According to HSE06, the molybdenum interstitial in monoclinic HfO₂ in P2₁/c, #14 (charge +2, spin 1, about Ci symmetry, nucleus: O with 1 Mo at 2.05 Å and 3 Hf at 2.16 to 2.20 Å, 2.05 Å from the atom with the most spin, mean of 2 alike) (remark: the ground state is unsure) has a net p-electron spin within the atom's projector augmented-wave sphere of 0.045 electrons.